Simulation summary

* diamond cubic silicon (Fd-3m, cubic), Cu at an interstitial site, [defect] = 1×10²⁰ cm⁻³, q = +1, ignoring scattering from mobile carriers: PBEsol (partly with r2SCAN force constants) + T-matrix and Boltzmann transport (remark: the same calculation in r2SCAN missed its lab check on dopants that give free carriers) average phonon-defect scattering rate at 1 THz due to force-constant changes only 0.026 ns⁻¹, average phonon-defect scattering rate at 1.5 THz due to force-constant changes only 0.16 ns⁻¹, average phonon-defect scattering rate at 2 THz due to force-constant changes only 0.83 ns⁻¹, average phonon-defect scattering rate at 3 THz due to force-constant changes only 110 ns⁻¹, average phonon-defect scattering rate at 4 THz due to force-constant changes only 53 ns⁻¹, average phonon-defect scattering rate at 6 THz due to force-constant changes only 40 ns⁻¹
* reactant complex of the gas-phase reaction Ru(EtCp)(dmpd) + C6H5OH → Ru(OC6H5)(dmpd) + EtCpH, singlet; second reactant: a molecular model of a phenolic hydroxyl; surface modeled: an oxidised carbon mask, or a resist; EtCpH: 1-ethylcyclopentadiene, dmpd: 2,4-dimethylpentadienyl: r2SCAN-D4//ωB97X-D3(BJ) (remark: not checked against measurements) relative enthalpy ΔH at 298 K (isolated reactants taken as zero) -37.7 kJ/mol
* InGaZnO4 quenched into the amorphous state at 3 K ps⁻¹, Ga atom (bonded to 4 O; 3.18 Å from the defect) at an O vacancy holding one H (charge -1; as H on metal; the missing O was bonded to 1 In, 1 Ga and 2 Zn; nearest metals Ga at 1.7 Å, Zn at 1.9 Å, In at 2.4 Å, Zn at 2.5 Å and Ga at 3.5 Å): r²SCAN (remark: not checked against measurements; a learned potential made the glass; it may ionize in a larger cell; metals trap two of the electrons, and in HSE06 such forms are almost never as stable as charge +1; without the cell's charged background, about 0.2 eV higher per unit of positive charge; with the core hole its sign may differ) initial-state chemical shift of the Ga 1s binding energy from its mean in the defect-free film -0.43 eV, defect-induced initial-state shift in the Ga 1s binding energy of the same atom -0.15 eV
* gas-phase dissociation SnMe(OMe) → Sn(OMe) + CH3: r2SCAN-D4//ωB97X-D3(BJ) (remark: not checked against measurements) BDE at 0 K 2.29 eV
* stage-1 potassium graphite, crystal structure from r²SCAN, cell edges a, b, c in order of increasing length: r²SCAN areal ballistic conductance for transport normal to the (111) plane 0.450 ×10¹⁵ S/m²
* aqueous species Mn(OH)2(H2O)4⁺, octahedron, 2S+1 = 5: B3LYP-D4/C-PCM with no outer waters Mn–O(hydroxo) bond length 1.849 angstrom, shortest Mn–O(water) distance 2.139 angstrom, maximum Mn–O(water) bond length 2.171 angstrom
* the aqueous cleavage of the Zn-O bond of Zn(OH)(H2O)2-OGa(OH)2(H2O) (a cluster model of an oxide of In, Ga, Zn or Sn, such as IGZO or ITO) by water, 3 further explicit waters, in pure water, hydrolysis: r2SCAN-D4/SMD//B3LYP-D4 (remark: this method missed its lab check; includes the metal's uptake of water; the metal may hold too few waters; forms with a further bridge, which can be much lower, were left out) ΔGRC relative to isolated reactants (T = 25 °C) -14.8 kJ/mol, G(TS) − ΣG(isolated reactants) for Zn–O bond cleavage at 25 °C 17.8 kJ/mol, product-complex free energy at 25 °C, referenced to the free reactants -0.6 kJ/mol
* amorphous In-Ga-Zn oxide (In:Ga:Zn = 2:3:1), H atom (neighbours Ga at 1.61 Å (which has 4 O), Zn at 1.74 Å (3 O); nearest O at 2.45 and 2.54 Å) at interstitial H (charge -1; as H on metal; nearest metals Ga at 1.6 Å, Zn at 1.7 Å, Ga at 2.5 Å, Ga at 3.0 Å and In at 3.0 Å): LAK on r2SCAN geometries (remark: such values missed their lab check, which had only other elements; a learned potential made the glass; usually not the lowest form at this charge; includes a lasting rearrangement of the glass) NQCC C_Q for ²H 0.091 MHz, EFG asymmetry parameter η 0.07
* the aqueous reaction HF + Ge(SiH3)(OSiH3)3 → GeF(OSiH3)3 + SiH4, undissociated molecules at 1 mol/L in pure water, no explicit solvent: ωB97M-V/SMD//B3LYP-D4 (remark: checked against only a few measurements; the continuum hydrates HF too weakly) reaction Gibbs energy ΔrG at 25 °C -37.3 kJ/mol, ΔrE (electronic) -23.6 kJ/mol
* reaction Ni(CH2CHCH)* → Ni* + CH2CHCH* on Ni-terminated δ-Ni2Si(100) (axes b < a < c): RPBE//rev-vdW-DF2 (remark: the saddle has no imaginary mode on a rigid slab) transition-state energy relative to the adsorbed reactant 0.37 eV
* alpha-Al2O3 (R-3c), Li on Al's site, charge -2, no free-carrier scattering, 1e20 defects/cm³: r2SCAN + T-matrix and Boltzmann transport (remark: this method missed its lab check on dopants that give free carriers; the defect's scattering is probably a little low) average phonon-defect scattering rate at 2 THz due to force-constant changes only 0.27 ns⁻¹, average phonon-defect scattering rate at 3 THz due to force-constant changes only 1.4 ns⁻¹, average phonon-defect scattering rate at 4 THz due to force-constant changes only 6.0 ns⁻¹, average phonon-defect scattering rate at 6 THz due to force-constant changes only 100 ns⁻¹, average phonon-defect scattering rate at 8 THz due to force-constant changes only 110 ns⁻¹, average phonon-defect scattering rate at 12 THz due to force-constant changes only 150 ns⁻¹
* bulk CuCl2 (C2/m), etch reaction CuCl2(s) + NH3(g) → CuCl2(NH3)(g): rev-vdW-DF2//r2SCAN+rVV10 (remark: only r2SCAN+rVV10 has a lab check's verdict) overall reaction energy per atom removed 0.50 eV
* amorphous 4:2:3 indium-gallium-zinc oxide, O atom (bonded to 3 In and 1 Zn; 2.95 Å from the defect) at an O vacancy (charge +2; the missing O was bonded to 3 In and 1 Ga; nearest metals In at 2.0 Å, In at 2.4 Å, In at 2.7 Å, Ga at 2.9 Å and In at 3.2 Å): HSE06 on r2SCAN geometries (remark: such values missed their lab check; a learned potential made the glass) C_Q(¹⁷O) -1.77 MHz
* a-InGaO (In:Ga = 1:1), O atom (bonded to 2 In and 1 Ga; 3.55 Å from the defect) at an O vacancy (charge +2; the missing O was bonded to 1 In and 2 Ga; nearest metals Ga at 1.9 Å, In at 2.5 Å, Ga at 2.7 Å, In at 3.4 Å and Ga at 3.5 Å): r²SCAN (remark: such values missed their lab check; a learned potential made the glass; includes a lasting rearrangement of the glass) C_Q(¹⁷O) 5.34 MHz, EFG asymmetry parameter η 0.71
* Nb(N(CH3)2) adsorbed on Si-terminated NbSi2(10-12): r2SCAN+rVV10//rev-vdW-DF2 (remark: the same calculation in rev-vdW-DF2 missed its lab check) E_form using solid Nb and CH4, NH3 and H2 gases as references 0.68 eV
* amorphous SiO2 surface with an OH density of 4.1 nm⁻², reaction O-H* + Ti(NMe2)4 → O-Ti(NMe2)3* + HNMe2 (Ti(NMe2)4 = tetrakis(dimethylamido)titanium), 1.45 nm² supercell: optB88-vdW//r2SCAN+rVV10 (remark: not checked against measurements; one patch of a glass that a learned potential made; the slab has a lower form) energy change of reaction from isolated reactants to adsorbed products -1.69 eV, ΔE_rxn (separated reactants → separated products) -1.51 eV, product desorption energy 0.17 eV
* t-Hf0.5Zr0.5O2:Gd (P42/nmc) with 6.25% Gd on the cation sublattice and 1.56% charge-compensating V_O on the O sublattice, coherent with the (111) plane of the polar phase at +1% biaxial strain, in its own most stable orientation, one SQS supercell (Hf15Zr15Gd2O63): r2SCAN+rVV10 (remark: the tetragonal cell is distorted, and is tetragonal only on average) CN_eff(Gd) 7.7, average bond length of Gd 2.355 angstrom, CN_eff(Hf) 6.3, average bond length of Hf 2.122 angstrom, CN_eff(Zr) 6.7, average bond length of Zr 2.161 angstrom
* amorphous hydrogenated silicon carbonitride (a-SiCN:H) containing 39 at.% hydrogen (Si36N22C28H54 model), reaction Si-C + H2O → Si-OH + H-C of one molecule with one Si-C bond, attack on one representative Si center with 1 H, 1 N and 2 C neighbors, breaking its 1.85 Å bond to C with 1 H and 3 Si neighbors at 106°, 110° and 116° to that bond: rev-vdW-DF2 on r2SCAN+rVV10 geometries (remark: barely checked against measurements; the glass is a bond-switching model; probably about 0.2 eV too low, to judge by coupled cluster on molecules) saddle-point energy (isolated molecule + pristine glass taken as zero) 2.38 eV, activation energy Ea from the lowest-energy pre-reaction state at the bond 2.97 eV
* non-crystalline Si2N2O, reaction Si-N + NH3 → Si-NH2 + H-N of one molecule with one Si-N bond, attack at the Si of one SiN4 unit, 1.75 Å bond taken as typical, leaving N shared by 3 Si at 90° and 151° to this bond: r2SCAN+rVV10 (remark: this method missed its lab check on reaction energies; a learned potential made the glass) ΔG_rxn (25 °C, each gas at 1 bar) 2.73 eV, ΔG_rxn (400 °C, each gas at 1 bar) 3.39 eV, ΔG_rxn (900 °C, each gas at 1 bar) 4.25 eV
* bare Mo(110), reaction [CH3O3S]* + MoCl5 → Cl* + [CH3O3S]MoCl4* at a full inhibitor layer of methanesulfonic acid (bound by MeSO3H → CH3SO3* + ½ H2; 5.9 per nm²), 1.54 nm² cell, gas at 10 Pa: transition-state theory on optB88-vdW//r2SCAN+rVV10 (remark: not checked against measurements; each molecule is taken to wait as the bound ion; from a constrained structure, not a true saddle; includes a rearrangement of the surface; the top may be a constrained point on the way into the layer; with estimated vibrations) log10(k_rev/s⁻¹) at 400 °C 12.3
* amorphous HfO2 surface with an OH density of 6.7 nm⁻², reaction O-H* + HfCl4 → O-HfCl3* + HCl (first ligand exchange), 1.19 nm² surface cell: HSE06-D3(BJ)//r2SCAN+rVV10 (remark: not checked against measurements; one patch of a glass that a learned potential made) adsorption energy prior to reaction, negative for binding -3.03 eV, ΔE_rxn from the separated reactants to the separated products -1.68 eV, product-complex energy relative to the separated reactants (products adsorbed, not yet desorbed) -2.02 eV, E_des of the gaseous product 0.35 eV
* an isolated pair of neutral Si and Sn atoms, lowest electronic state found, relative to the separate atoms: scalar-relativistic r2SCAN (remark: not checked against measurements) two-body interaction energy at 0.7 Å separation 472.5 eV, two-body interaction energy at 0.8 Å separation 286.9 eV, two-body interaction energy at 0.9 Å separation 175.4 eV, two-body interaction energy at 1 Å separation 110.1 eV, two-body interaction energy at 1.1 Å separation 70.94 eV, two-body interaction energy at 1.2 Å separation 46.60 eV
* single gas-phase pair of neutral P and Sr atoms, spin-polarized (unrestricted), lowest state found: scalar-relativistic r2SCAN number of spin-up minus spin-down electrons with the atoms 0.5 Å apart 3, number of spin-up minus spin-down electrons with the atoms 0.6 Å apart 1, number of spin-up minus spin-down electrons with the atoms 0.7 Å apart 3, number of spin-up minus spin-down electrons with the atoms 0.8 Å apart 3, number of spin-up minus spin-down electrons with the atoms 0.9 Å apart 1, number of spin-up minus spin-down electrons with the atoms 1 Å apart 1
* initially bare W(110), after adsorbing 3.5 H per nm², reaction H(g) → H(surface), 0.85 nm² cell: RPBE//r2SCAN+rVV10 (remark: r2SCAN+rVV10 missed its lab check) mean energy change of the reaction on going from zero to this coverage -2.91 eV
* a-GaZnO (Ga:Zn = 2:1), O atom (bonded to 2 Ga and 1 Zn; 2.86 Å from the defect) at an O vacancy holding two H (charge 0; as two H on metals; the missing O was bonded to 3 Ga; nearest metals Ga at 1.6 Å, Ga at 2.2 Å, Ga at 3.1 Å, Zn at 3.2 Å and Ga at 3.3 Å): LAK on r2SCAN geometries (remark: such values missed their lab check; a learned potential made the glass) C_Q(¹⁷O) 5.49 MHz
* Mo(CH3C(CH2)(CH3)N)((CH3)3CN) adsorbed on Si-terminated tetragonal MoSi2(112): rev-vdW-DF2 d_max(C-N) within the adsorbate 1.48 angstrom
* monoclinic zirconia (P2_1/c, monoclinic), complex of Si at the Zr position and H at an interstitial site, charge +1, atom: O with 1 H at 0.99 Å, 3 Zr at 2.19 to 2.32 Å and 1 O at 2.68 Å, 1.0 Å from the defect: r²SCAN QTAIM atomic charge of O in the ground state -1.40 e, O Bader charge variation ΔQ with respect to the perfect lattice -0.04 e
* first activated complex in the rupture of the B-O bond of the B2O3 model cluster B(OH)2-OB(OH)2 by the F⁻ anion in aqueous medium, 3 further explicit waters, etchant at 1 mol/L, associative path; at this point: B-F forms: ωB97M-V/SMD//B3LYP-D4 WBI of the B–O bond to the leaving group 0.84, intrinsic atomic orbital (IAO) charge on the B center 0.92 e, partial charge on the leaving oxygen from intrinsic atomic orbital analysis -0.76 e, WBI of the forming B–F bond 0.27
* gas-phase reaction Zr(NEtMe)4 + HF → ZrF(NEtMe)3 + HNEtMe: r2SCAN-D4//PBE0-D3(BJ) (remark: not checked against measurements) reaction enthalpy change, ΔH_rxn (298 K) -134.3 kJ/mol
* perovskite SrTiO3:Ba (3 Ba_Sr per 4 f.u.), lowest arrangement found, (001) film at +1% biaxial strain, space group Pmm2, pseudocubic axes a ≤ b, single domain at 0 K and fixed strain: r2SCAN+rVV10 with PBEsol's Born charges and ε∞ (remark: this method missed its lab check; for one orientation of the dopants; the cell is polar, so this may be a frozen ferroelectric's response; omits the quantum motion that keeps real SrTiO3 non-polar) smallest principal component of the static permittivity tensor 29.6, second-largest principal static dielectric constant 53.9, largest principal static dielectric constant 431
* the reaction C2H6* → C2H5* + H* on Ru(10-15): optB88-vdW//rev-vdW-DF2 (remark: not checked against measurements) ΔE_rxn (species adsorbed separately) -0.30 eV
* gaseous Se(OH): PBE0-D3(BJ) interatomic distance between the central selenium atom and the oxygen atom of the ligand 1.774 angstrom, IAO partial charge of the central Se atom 0.26 e, QTAIM atomic charge q(Se) at the central atom 0.43 e